DFT results

formula & space group & method & remark & mixing enthalpy with respect to P-3m1 Ti$_5$Ru$_7$ and P-3m1 Ta$_5$Ru$_7$ [meV atom⁻¹] \\
\hline
Ta$_3$Ti$_2$Ru$_7$ & No. 164 & PET-OMat-S (machine-learned potential) & doubtful: the cell and its end members may not have kept one structure & 15.73 \\
Ta2Ti3Ru7 & P3m1 & MS0 & doubtful: it includes the strain energy of another functional's geometry & -4.082 \\
Ta$_4$TiRu$_7$ & No. 156 & DFT (r2SCAN) & doubtful: the cell and its end members may not have kept one structure & 9.201 \\